beta-AlGaO3 by PBE (remark: doubtful: it includes the strain energy of another functional's geometry) -> Ga2O3–Al2O3 mixing energy (C2/m endmembers as reference) -5.996 meV per atom